Calculated properties

We ran rev-vdW-DF2 on an adlayer of dmbd on Ru(0001) (1.02 nm² cell, dmbd: 2,3-dimethylbutadiene) (remark: not checked against measurements; a forced packing, past saturation) and found that its ΔE_ads per adsorbate (mean, 3.9 nm^-2, negative = exothermic) is -0.79 eV. We ran rev-vdW-DF2 on an adlayer of NO on Si-terminated ZrSi2(021) (axes c < a < b) (0.92 nm² cell) (remark: not checked against measurements; the surface itself rearranges; at best metastable in rev-vdW-DF2) and found that its ΔE_ads per adsorbate (mean, 2.2 nm^-2, negative = exothermic) is -2.83 eV, its ΔE_ads per adsorbate (mean, 7.6 nm^-2, negative = exothermic) is -2.54 eV and its ΔE_ads per adsorbate (mean, 10.9 nm^-2, negative = exothermic) is -2.32 eV. When an adlayer of CO on Co/Si-terminated CoSi2(110) (1.21 nm² cell) is calculated with r2SCAN+rVV10//rev-vdW-DF2 (remark: not checked against measurements; a forced packing, past saturation), the ΔE_ads per adsorbate (mean, 11.5 nm^-2, negative = exothermic) is -1.24 eV. When a layer of CH3 adsorbed on the molybdenum/silicon-terminated (110) face of tetragonal-phase MoSi2 (cell cross-section 1.25 nm^2) is calculated with r2SCAN+rVV10//rev-vdW-DF2 (remark: not checked against measurements), the ΔE_ads per adsorbate (mean, 0.8 nm^-2, negative = exothermic) is -1.90 eV, the ΔE_ads per adsorbate (mean, 5.6 nm^-2, negative = exothermic) is -1.86 eV and the ΔE_ads per adsorbate (mean, 7.2 nm^-2, negative = exothermic) is -1.81 eV. When Si-terminated C54-TiSi2(111) with an adlayer of NH3 (cell cross-section 1.36 nm^2) is calculated with RPBE//rev-vdW-DF2 (remark: not checked against measurements; the surface itself rearranges; at best metastable in rev-vdW-DF2; a forced packing, past saturation), the ΔE_ads per adsorbate (mean, 5.1 nm^-2, negative = exothermic) is 0.26 eV. We ran RPBE//rev-vdW-DF2 on CH3-covered Pt(111) (cell cross-section 1.29 nm^2) (remark: at best metastable in rev-vdW-DF2; a forced packing, past saturation) and found that its ΔE_ads per adsorbate (mean, 11.7 nm^-2, negative = exothermic) is -0.69 eV. When PF3-covered Mo(110) (cell cross-section 1.12 nm^2) is calculated with RPBE//rev-vdW-DF2, the ΔE_ads per adsorbate (mean, 0.9 nm^-2, negative = exothermic) is -0.92 eV, the ΔE_ads per adsorbate (mean, 1.8 nm^-2, negative = exothermic) is -0.96 eV, the ΔE_ads per adsorbate (mean, 2.7 nm^-2, negative = exothermic) is -0.89 eV, the ΔE_ads per adsorbate (mean, 3.6 nm^-2, negative = exothermic) is -0.86 eV, the ΔE_ads per adsorbate (mean, 4.5 nm^-2, negative = exothermic) is -0.82 eV and the ΔE_ads per adsorbate (mean, 5.3 nm^-2, negative = exothermic) is -0.63 eV. We ran r2SCAN+rVV10//rev-vdW-DF2 on an adlayer of CH3 on Rh(111) (1.01 nm² cell) (remark: a forced packing, past saturation; the slab's lower magnetic state isn't used) and found that its ΔE_ads per adsorbate (mean, 10.9 nm^-2, negative = exothermic) is -1.54 eV and its ΔE_ads per adsorbate (mean, 11.9 nm^-2, negative = exothermic) is -1.35 eV. We ran optB88-vdW//rev-vdW-DF2 on CH2CHCHCH2-covered Ir(211) (cell cross-section 1.09 nm^2) and found that its ΔE_ads per adsorbate (mean, 0.9 nm^-2, negative = exothermic) is -3.26 eV, its ΔE_ads per adsorbate (mean, 1.8 nm^-2, negative = exothermic) is -3.21 eV, its ΔE_ads per adsorbate (mean, 2.7 nm^-2, negative = exothermic) is -2.80 eV and its ΔE_ads per adsorbate (mean, 3.7 nm^-2, negative = exothermic) is -2.33 eV. We ran rev-vdW-DF2 on an adlayer of AlF on the Al termination of Al3Ti(110) (cell cross-section 1.4 nm^2) (remark: not checked against measurements) and found that its ΔE_ads per adsorbate (mean, 0.7 nm^-2, negative = exothermic) is -1.86 eV, its ΔE_ads per adsorbate (mean, 2.1 nm^-2, negative = exothermic) is -1.91 eV, its ΔE_ads per adsorbate (mean, 6.4 nm^-2, negative = exothermic) is -1.93 eV and its ΔE_ads per adsorbate (mean, 8.6 nm^-2, negative = exothermic) is -1.93 eV. We ran r2SCAN+rVV10//rev-vdW-DF2 on Si-terminated HfSi(210) (unit cell with b < c < a) with an adsorbed layer of CO (cell cross-section 1.07 nm^2) (remark: not checked against measurements; a forced packing, past saturation) and found that its ΔE_ads per adsorbate (mean, 15.0 nm^-2, negative = exothermic) is -0.70 eV. When C2H4(ads) on RhAl(110), mixed Al–Rh termination (cell cross-section 1.01 nm^2) is calculated with r2SCAN+rVV10//rev-vdW-DF2 (remark: not checked against measurements), the ΔE_ads per adsorbate (mean, 1.0 nm^-2, negative = exothermic) is -1.27 eV, the ΔE_ads per adsorbate (mean, 2.0 nm^-2, negative = exothermic) is -1.29 eV, the ΔE_ads per adsorbate (mean, 3.0 nm^-2, negative = exothermic) is -1.20 eV, the ΔE_ads per adsorbate (mean, 4.0 nm^-2, negative = exothermic) is -1.14 eV, the ΔE_ads per adsorbate (mean, 4.9 nm^-2, negative = exothermic) is -1.04 eV and the ΔE_ads per adsorbate (mean, 5.9 nm^-2, negative = exothermic) is -1.00 eV. We ran RPBE//rev-vdW-DF2 on an adlayer of AlCl on the Al termination of RuAl(100) (cell cross-section 1.07 nm^2) (remark: not checked against measurements; lies above a mixture of thinner and denser layers in rev-vdW-DF2) and found that its ΔE_ads per adsorbate (mean, 1.9 nm^-2, negative = exothermic) is -1.56 eV. We ran r2SCAN+rVV10//rev-vdW-DF2 on an adlayer of AlF on the Al termination of Al3Ta(110) (cell cross-section 1.4 nm^2) (remark: not checked against measurements; at best metastable in rev-vdW-DF2; lies above a mixture of thinner and denser layers in rev-vdW-DF2) and found that its ΔE_ads per adsorbate (mean, 6.5 nm^-2, negative = exothermic) is -2.27 eV. When an adlayer of NO on the Si termination of Mo5Si3(110) (cell cross-section 1.01 nm^2) is calculated with optB88-vdW//rev-vdW-DF2 (remark: not checked against measurements; the surface itself rearranges; at best metastable in rev-vdW-DF2), the ΔE_ads per adsorbate (mean, 11.9 nm^-2, negative = exothermic) is -1.82 eV and the ΔE_ads per adsorbate (mean, 14.9 nm^-2, negative = exothermic) is -1.52 eV. We ran r2SCAN+rVV10//rev-vdW-DF2 on an adlayer of AlCl on Cu(111) (0.9 nm² cell) (remark: not checked against measurements; the surface itself rearranges; at best metastable in rev-vdW-DF2) and found that its ΔE_ads per adsorbate (mean, 13.3 nm^-2, negative = exothermic) is -2.17 eV.